| formula | case | method | remark | result |
|---|---|---|---|---|
| amorphous-phase InGaZnO<sub>4</sub> | O atom (bonded to 4 Zn; 3.27 Å from the defect) at an O vacancy (charge +2; the missing O was bonded to 2 In and 2 Zn; nearest metals Zn at 2.2 Å, In at 2.4 Å, In at 2.4 Å, Ga at 3.0 Å and Zn at 3.5 Å) | HSE06 on r2SCAN geometries | such values missed their lab check; a learned potential made the glass; includes a lasting rearrangement of the glass | quadrupole coupling C_Q of ¹⁷O 2.93 MHz |
| a-InGaZnO (In:Ga:Zn = 4:2:3) | O atom (bonded to 2 In and 1 Ga; 3.11 Å from the defect) at an O vacancy holding one H (charge +1; as H on metal; the missing O was bonded to 1 In, 1 Ga and 1 Zn; nearest metals Ga at 1.9 Å, Zn at 2.3 Å, In at 2.6 Å, Zn at 3.0 Å and In at 3.5 Å) | HSE06 on r2SCAN geometries | such values missed their lab check; a learned potential made the glass | quadrupole coupling C_Q of ¹⁷O 4.66 MHz |
| amorphous In-Ga-Zn oxide (In:Ga:Zn = 5:1:3) | O atom (neighbours Zn at 1.99 Å (which has 4 O), In at 2.18 Å (6 O), In at 2.20 Å (5 O), In at 2.20 Å (5 O); 2.79 Å from the defect) at an O vacancy holding one H (charge +1; as H on metal; the missing O was bonded to 3 In and 1 Zn; nearest metals Zn at 1.8 Å, In at 2.2 Å, In at 2.3 Å, In at 2.5 Å and In at 3.6 Å) | DFT-r2SCAN | such values missed their lab check; a learned potential made the glass; the sign means little, as η is near 1 | quadrupole coupling C_Q of ¹⁷O -1.49 MHz; field-gradient asymmetry η 0.94 |
| a-InGaZnO (In:Ga:Zn = 2:2:1) | O atom (bonded to 2 In, 1 Ga and 1 Zn at 1.95 to 2.15 Å), sample 6, generated by quenching, no defect introduced | DFT-r2SCAN | such values missed their lab check; a learned potential made the glass | quadrupole coupling C_Q of ¹⁷O -1.99 MHz; field-gradient asymmetry η 0.37 |
| amorphous Ga-Zn-O with Ga:Zn = 1:1 | O atom (bonded to 2 Ga and 1 Zn; 3.11 Å from the defect) at interstitial H (charge +1; as a hydroxyl; nearest metals Ga at 2.3 Å, Zn at 2.3 Å, Ga at 2.4 Å, Ga at 2.6 Å and Zn at 2.8 Å) | DFT-r2SCAN | such values missed their lab check; a learned potential made the glass | quadrupole coupling C_Q of ¹⁷O 4.45 MHz; field-gradient asymmetry η 0.27 |
| a-InGaZnO (In:Ga:Zn = 1:1:4) | O atom (of a hydroxyl; neighbours Zn at 2.02 Å (which has 4 O), In at 2.10 Å (4 O), Zn at 2.34 Å (5 O); H at 1.009 Å; 1.01 Å from the defect) at interstitial H (charge -1; as a hydroxyl; nearest metals In at 2.5 Å, Zn at 2.7 Å, Zn at 2.7 Å, Zn at 2.7 Å and Zn at 2.7 Å) | DFT-r2SCAN | such values missed their lab check; a learned potential made the glass; metals trap two of the electrons, and in HSE06 such forms are almost never as stable as charge +1; includes a lasting rearrangement of the glass; the sign means little, as η is near 1 | quadrupole coupling C_Q of ¹⁷O 4.69 MHz; field-gradient asymmetry η 0.89 |
| a-InGaZnO (In:Ga:Zn = 5:1:6) | O atom (bonded to 1 Ga and 3 Zn; 3.54 Å from the defect) at an O vacancy (charge +2; the missing O was bonded to 2 In and 2 Zn; nearest metals In at 2.2 Å, Zn at 2.2 Å, Zn at 2.2 Å, In at 2.3 Å and Zn at 3.6 Å) | LAK on r2SCAN geometries | such values missed their lab check; a learned potential made the glass; includes a lasting rearrangement of the glass | quadrupole coupling C_Q of ¹⁷O -2.73 MHz |
| a-InGaZnO (In:Ga:Zn = 1:2:1) | O atom (bonded to 1 Ga and 3 Zn; to 1 Ga and 2 Zn without the defect; 2.95 Å from the defect) at interstitial H (charge -1; as H on metal; nearest metals Zn at 1.5 Å, Ga at 2.1 Å, In at 3.3 Å, Zn at 3.4 Å and Ga at 3.5 Å) | DFT-r2SCAN | such values missed their lab check; a learned potential made the glass; usually not the lowest form at this charge; includes a lasting rearrangement of the glass | quadrupole coupling C_Q of ¹⁷O 4.20 MHz; field-gradient asymmetry η 0.48 |
| amorphous In-Zn-O with In:Zn = 1:2 | O atom (bonded to 1 In and 3 Zn at 1.91 to 2.18 Å) (the lower in coupling of 2 such), sample 1, generated by quenching, no defect introduced | DFT-r2SCAN | such values missed their lab check; a learned potential made the glass; the sign means little, as η is near 1 | quadrupole coupling C_Q of ¹⁷O 1.40 MHz; field-gradient asymmetry η 0.96 |
| amorphous In-Ga-Zn oxide (In:Ga:Zn = 1:3:6) | O atom (bonded to 1 In, 2 Ga and 1 Zn; 3.15 Å from the defect) at an O vacancy (charge 0; the missing O was bonded to 1 Ga and 3 Zn; nearest metals Zn at 1.4 Å, Zn at 1.6 Å, Zn at 2.0 Å, Ga at 2.5 Å and Zn at 2.9 Å) | DFT-r2SCAN | such values missed their lab check; a learned potential made the glass | quadrupole coupling C_Q of ¹⁷O 3.72 MHz; field-gradient asymmetry η 0.72 |